First-principles data

[r²SCAN] interstitial C at the (113) twin boundary in C54 TiSi2, 2.79 solute atoms per nm², with a the shortest axis and c the longest: nearest-neighbour C–Si spacing (minimum) = 1.88 Å, nearest-neighbour C–Ti spacing (minimum) = 2.04 Å, Bader partial charge on the C solute = -2.23 e, solute-induced expansion normal to the boundary (relative to the clean boundary) = 0.13 Å